{"formula": "K segregated at the Σ7 (321)[-111] symmetric tilt grain boundary in fcc Au", "case": "substituting on the most compressed Au site, one solute atom per 0.95 nm²", "xc": "DFT-r2SCAN", "remark": "this method missed its lab check", "segregation energy from a substitutional site in bulk Au (negative if bound) [eV]": 0.02}